greenockite (cadmium(II) sulfide); DFT-r2SCAN; lattice thermal conductivity along the a axis at 300 K from the Boltzmann transport equation with r2SCAN: 12.73 W/mK; lattice thermal cond. κ<sub>latt</sub> ∥ b (T = 300 K, r2SCAN, Boltzmann eq.): 12.73 W/mK; c-axis lattice thermal conductivity at 300 K from the Boltzmann transport equation with r2SCAN: 14.08 W/mK; mean free path above which phonons carry half of the heat at 300 K (Boltzmann transport, r²SCAN): 129.5 nm; lattice contribution to the thermal conductivity at 300 K (directional average, single isotope per element, r2SCAN + BTE): 13.75 W/mK; τ<sub>4ph</sub>⁻¹/τ<sub>tot</sub>⁻¹ for heat-carrying modes (r2SCAN-BTE, T = 300 K): 34.3 %; vs measured: thermal conductivity = 14 W/(m K) (greenockite, in the basal plane), thermal conductivity = 16 W/(m K) (greenockite, along c)